We ran rSCAN on CaLi2In in Fm-3m and found that its density of states within about 0.2 eV of the Fermi level is 0.611 states/eV per atom and its mean Fermi velocity is 4.417 10⁵ m/s.